Computed values

r²SCAN run on HfMn12 (space group C2, #5) finished: Hf 5d orbital occupancy per atom = 3.3, mean energy of the filled hafnium 5d states measured from the Fermi level = -2.03 eV, Mn 3d orbital occupancy per atom = 5.6, mean energy of the filled manganese 3d states measured from the Fermi level = -3.31 eV
r²SCAN run on SrAuO2 (space group C2/m, #12) finished: me* = 0.64 m_0